DFT results

- Zr2Sn (P6_3/mmc, no. 194), on the lattice of Ti2Sn: PBEsol C44 76.16 GPa, ν_VRH 0.319, longitudinal wave speed c_L in a polycrystal 6.256 km/s, transverse elastic wave velocity in the polycrystal 3.224 km/s, θ_D^el 412.4 K
- ZrTiMoCo (P4mm, no. 99): PET-OMat-S (machine-learned potential) volume 16.0 Å³ per atom
- NaBaVF6 (P312, no. 149), +1% biaxial strain in the (0001) plane: sX-LDA max. atomic spin moment m_s 1.925 Bohr magnetons
- C2H8Cl2N4Te2Zn (P-1): MACE-MPA-0+D3(BJ) (machine-learned potential) formation energy from the elements -0.41 eV per atom
- Mn2B3 (P6_3/mmc, no. 194): PET-OMat-S (machine-learned potential) compression modulus 289 GPa
- Mn2Pt3 (I4/mmm, no. 139): WC (remark: not the ground state) net magnetic moment μ 1.72 μB per atom
- Mg6BiSbN (F-43m, no. 216), +3% biaxial strain in the (001) plane: HSE06 calculated E_g 0.00 eV
- CoPtAgCu (Pmm2): rMS-RPBEl net magnetic moment μ 0.56 μB per atom